Simulation summary

Compound  Symmetry  System  Theory  Remark  Result
amorphous In-Zn oxide (In:Zn = 1:2)  -  In atom (bonded to 6 O; 3.71 Å from the defect) at interstitial H (charge -1; as H on metal; nearest metals Zn at 1.6 Å, Zn at 1.7 Å, In at 2.8 Å, Zn at 2.8 Å and Zn at 3.3 Å)  HSE06 on r2SCAN geometries  such values missed their lab check, which had only other elements; a learned potential made the glass; usually not the lowest form at this charge  quadrupole coupling constant C_Q of ¹¹⁵In 210 MHz
amorphous Ga-Zn oxide (Ga:Zn = 2:1)  -  O atom (bonded to 3 Ga; 2.80 Å from the defect) at an O vacancy with one H 3.6 Å away (charge -1; as H on metal; the missing O was bonded to 2 Ga and 1 Zn; the metals nearest to the vacant site are Ga at 1.5 Å, Ga at 1.6 Å, Zn at 2.1 Å, Ga at 3.2 Å and Ga at 3.2 Å)  DFT (r2SCAN)  such values missed their lab check; a learned potential made the glass; metals trap two of the electrons; includes a lasting rearrangement of the glass  ¹⁷O quadrupole coupling C_Q (eQV_zz/h) 5.75 MHz; electric-field-gradient (EFG) asymmetry η 0.69
wurtzite AlN  -  Hf substituting for Al adjacent to Hf substituting for Al, charge-state-specific ground-state geometry  hybrid DFT (HSE06)  the spin is unsure; not checked against measurements  thermodynamic transition level ε(0/-1) relative to the valence band maximum at a hydrostatic volumetric strain of -1.5% 5.030 eV; thermodynamic transition level ε(0/-1) relative to the valence band maximum at a hydrostatic volumetric strain of +1.5% 4.955 eV; CTL (0/-1) referenced to the valence band edge, +2% in-plane biaxial strain on (001) 4.708 eV; (0/-1) charge transition level above the VBM at -1% strain under uniaxial stress along [100], most favorable defect orientation 5.070 eV; (0/-1) charge transition level above the VBM at +1% strain under uniaxial stress along [100], most favorable defect orientation 4.957 eV
V_O–N complex near the a-HfO2/a-InGaZn4O7 interface  -  0.2 Å from interface 1 on the amorphous HfO2 side  TASK  one site in one model; the passivant doesn't stay bonded at the defect; a nearby site is lower; a lower state of another sort isn't counted; includes a wider rearrangement of the stack; the same calculation in HSE06 missed its lab check  Et − Ev (+5/+4), a-InGaZn4O7 0.96 eV; Et − Ev (+5/+2), a-InGaZn4O7 0.77 eV
AlF3  -  recoil event initiated on the fluorine sublattice, 176-atom α-AlF3 supercell at 0 K, 2-fold Al-coordinated recoil atom, direction ≈ [-1010] + 3°, 78° to the nearest bond, b = 0.2 Å for the F atom 3.4 Å ahead, one trajectory, T_recoil = 20.6 eV  PBEsol on r2SCAN geometries  not checked against measurements  excess energy of the relaxed damaged cell over the undamaged cell 5.23 eV
O vacancy near the interface of SiO2 on Si0.75Ge0.25(110) at the in-plane lattice constant of Si  -  z = 0.3 Å into a-SiO2 (z = 0 at interface 1), bonding neighbors: 2 Si  HISS  one site in one model; shallow levels aren't counted  stable charge state across the Si0.75Ge0.25 band gap 0.00 e
gaseous SnCl(OH)3  -  name: chlorotrihydroxotin  G0W0@ωB97X-D3(BJ)//ωB97X-D3(BJ)  not checked against measurements  electron binding energy of occupied level 8, numbered downward from the highest with degenerate levels taken together 25.3 eV; electron binding energy of occupied level 9, numbered downward from the highest with degenerate levels taken together 31.1 eV
alpha-GeSe  Pnma  interstitial Pd  hybrid DFT (HSE06)  a lower state may be missing; a charge may not be stable; a further charge may be stable; this method missed its lab check  most positive thermodynamically stable charge state 2 e
zinc-blende GaAs  F-43m  Co on Ga's site, charge -1, spin 3/2, about Td symmetry, nucleus: Ga with 4 As at 2.45 to 2.46 Å, 8.01 Å from the atom with the most spin, mean of 12 alike  r2SCAN on HSE06 geometries  the isotropic part lacks core polarization; in a test radical the isotropic part was over 25% off the all-electron value  gallium-69 contact hyperfine constant 3.80 MHz; axial hyperfine coupling constant b of ⁶⁹Ga (with A∥ = a + 2b) 0.25 MHz
amorphous indium gallium zinc oxide with an atomic ratio of In:Ga:Zn = 3:2:1  -  O atom (bonded to 1 Ga and 2 Zn at 1.82 to 2.10 Å), defect-free quenched configuration #3  LAK on r2SCAN geometries  such values missed their lab check; a learned potential made the glass  ¹⁷O quadrupole coupling C_Q (eQV_zz/h) 4.15 MHz
HfZrO4  No. 7  La substituting for Zr adjacent to Y substituting for Zr, ordered alloy, lowest-energy configuration for each charge state  hybrid DFT (HSE06)  not checked against measurements  hydrostatic strain-induced shift in formation energy for charge state q = 0 at ΔV/V = -1.5% 401 meV; hydrostatic strain-induced shift in formation energy for charge state q = 0 at ΔV/V = +1.5% -390 meV; change in defect formation energy at -2% biaxial strain in the (001) plane for charge state 0 647 meV; change in defect formation energy at +2% biaxial strain in the (001) plane for charge state 0 -607 meV; ΔE^f (q = 0, σ ∥ [100], ε = -1%) 14 meV; ΔE^f (q = 0, σ ∥ [100], ε = +1%) -12 meV
bare TiN(100) surface  -  ordered monolayer of the phosphonic acid C6H6F9O3P (R-PO(OH)2 → RPO3H* + ½ H2, R = 1H,1H,2H,2H-perfluorohexyl), 1-molecule cell, 2.8 molecules/nm²  r2SCAN+rVV10 on rev-vdW-DF2 geometries  not checked against measurements  ΔE_rxn per molecule (vs uncoated surface + gas, negative if favourable) -3.54 eV; φ (uncoated substrate) 2.79 eV